formula & symmetry & case & functional & remark & result \\
\hline
AuCaZn$_3$ & C2/c & Cd$_{Au}$ center, 1 in 6 & DFT-r2SCAN & - & D(E) averaged from about 0.4 eV below to about 0.4 eV above E$_F$ 0.426 states/eV per atom \\
TiNb2Ga4 & I4/mmm & W substituting for Ti, 1 in 4 & mBEEF & - & D(E) averaged from about 0.4 eV below to about 0.4 eV above E$_F$ 0.457 states/eV per atom \\
AgPt$_2$S$_4$ & I4$_1$/amd & Br$_{S}$ center, 1 in 16 & DFT-PBEsol & - & D(E) averaged from about 0.4 eV below to about 0.4 eV above E$_F$ 0.429 states/eV per atom \\
Y2NiPd7P4 & C2/m & far pair & DFT-HSE06 & - & D(E) averaged from about 0.4 eV below to about 0.4 eV above E$_F$ 0.297 states/eV per atom \\
Cu$_4$Hf$_3$Si$_2$ & P$\bar{6}$2m & Va$_{Cu}^{0}$ center (9-fold site), 27-atom cell & DFT-r2SCAN & - & D(E) averaged from about 0.4 eV below to about 0.4 eV above E$_F$ 0.346 states/eV per atom \\
NbCo4Ni & F-43m & - & AM05 & - & D(E) averaged from about 0.4 eV below to about 0.4 eV above E$_F$ 1.482 states/eV per atom; degree of spin polarisation around E$_F$ -57.05 %; maximum atom-resolved spin moment 1.142 Bohr magnetons \\
Ag$_2$F$_6$Ir & P$\bar{3}$1m & Pb$_{Ag}$ center, 8.33% Pb & DFT-PBEsol & - & D(E) averaged from about 0.4 eV below to about 0.4 eV above E$_F$ 0.628 states/eV per atom; degree of spin polarisation around E$_F$ -40.19 %; total magnetic moment per cell 4.998 Bohr magnetons; maximum atom-resolved spin moment 0.441 Bohr magnetons \\
Ti3Ga2N & P4132 & neutral N vacancy, 24-atom cell & HISS & - & D(E) averaged from about 0.4 eV below to about 0.4 eV above E$_F$ 0.494 states/eV per atom \\
SrNi2Si & Pmmn & neutral Si-on-Ni antisite, 32-atom cell & WC & - & D(E) averaged from about 0.4 eV below to about 0.4 eV above E$_F$ 0.505 states/eV per atom \\
Pd2AgSn4 & R-3m & Ga substituting for Sn (10-fold site), 1 in 16 & DFT-PBEsol & - & D(E) averaged from about 0.4 eV below to about 0.4 eV above E$_F$ 0.380 states/eV per atom \\
Fe$_3$Ni$_7$Pt$_2$ & P4/mmm & Co$_{Ni}$ center (next to 4 Fe and 8 Ni), 1 in 28 & DFT-PBEsol & - & D(E) averaged from about 0.4 eV below to about 0.4 eV above E$_F$ 0.912 states/eV per atom; degree of spin polarisation around E$_F$ -54.51 %; total magnetic moment per cell 57.96 Bohr magnetons; maximum atom-resolved spin moment 3.004 Bohr magnetons \\
Hf$_3$Ru$_4$Ta & P4/mmm & Va$_{Ru}^{0}$ center (14-fold site), 32-atom cell & DFT-PBEsol & doubtful & D(E) averaged from about 0.4 eV below to about 0.4 eV above E$_F$ 0.463 states/eV per atom \\
CaCu2In & Pmma & - & HSE12s & - & D(E) averaged from about 0.4 eV below to about 0.4 eV above E$_F$ 0.311 states/eV per atom \\
BaMg2AgGa & I4mm & neutral Ba vacancy, 25-atom cell & DFT-HSE06 & - & D(E) averaged from about 0.4 eV below to about 0.4 eV above E$_F$ 0.510 states/eV per atom \\
HfS$_8$TaZr$_2$ & C2/m & Bi$_{S}$ center (site 3 of 4), 1 in 16 & HSE06+D3(BJ) & - & D(E) averaged from about 0.4 eV below to about 0.4 eV above E$_F$ 0.266 states/eV per atom \\
Ag$_2$Al$_5$Ni & R3m & Au$_{Ag}$ center (next to 6 Ag and 6 Al), 1 in 8 & WC & - & D(E) averaged from about 0.4 eV below to about 0.4 eV above E$_F$ 0.425 states/eV per atom \\
CrInMo$_4$V$_6$ & Imm2 & - & DFT-HSE06 & - & D(E) averaged from about 0.4 eV below to about 0.4 eV above E$_F$ 0.579 states/eV per atom; excess enthalpy over a mechanical mixture of Immm V$_6$Cr$_5$In and Immm V$_6$Mo$_5$In 14.56 meV per atom \\
As$_3$In$_4$N & Amm2 & Ge$_{As}$ center (site 1 of 2), 1 in 12 & DFT-HSE06 & - & D(E) averaged from about 0.4 eV below to about 0.4 eV above E$_F$ 0.159 states/eV per atom \\
Au$_{10}$PdW$_2$Zn$_3$ & Amm2 & - & DFT-r2SCAN & - & D(E) averaged from about 0.4 eV below to about 0.4 eV above E$_F$ 0.441 states/eV per atom; excess enthalpy over a mechanical mixture of Fmmm WAu$_5$Pd$_2$ and Fmmm WAu$_5$Zn$_2$ -21.65 meV per atom \\
CoGeMn$_2$ & F$\bar{4}$3m & Ta$_{Co}$ center, 1 in 8 & DFT-r2SCAN & - & D(E) averaged from about 0.4 eV below to about 0.4 eV above E$_F$ 0.417 states/eV per atom; degree of spin polarisation around E$_F$ 11.25 %; total magnetic moment per cell 61.99 Bohr magnetons; maximum atom-resolved spin moment 3.730 Bohr magnetons \\
GeSc$_4$Te$_4$ & C2/m & I$_{Te}$ center (4-fold site), 1 in 24 & DFT-PBEsol & - & D(E) averaged from about 0.4 eV below to about 0.4 eV above E$_F$ 0.200 states/eV per atom \\
AgBa$_4$Zn & P4/mmm & - & DFT-PBEsol & - & D(E) averaged from about 0.4 eV below to about 0.4 eV above E$_F$ 1.016 states/eV per atom; arithmetic mean of the Voigt and Reuss shear moduli 10.58 GPa; Hill Young's modulus E$_H$ 26.14 GPa; elastic stiffness constant C$_{11}$ 36.07 GPa; elastic stiffness constant C$_{12}$ 10.14 GPa; elastic stiffness constant C$_{13}$ 8.41 GPa \\
CV$_2$ & P$\bar{3}$m1 & - & DFT-PBEsol & - & D(E) averaged from about 0.4 eV below to about 0.4 eV above E$_F$ 0.633 states/eV per atom \\
CoRh$_2$Sc$_4$Zn & R$\bar{3}$m & Ti$_{Sc}$ center (next to 1 Co, 4 Rh, 6 Sc and 3 Zn), 1 in 16 & DFT-HSE06 & - & D(E) averaged from about 0.4 eV below to about 0.4 eV above E$_F$ 0.378 states/eV per atom \\